With SCAN, we obtain for Os₂AlInO₈ (#2) (remark: doubtful: it includes the strain energy of another functional's geometry) an enthalpy of mixing ΔH_mix from the P21/c end members OsAlO₄ and OsInO₄ of 15.96 meV/atom.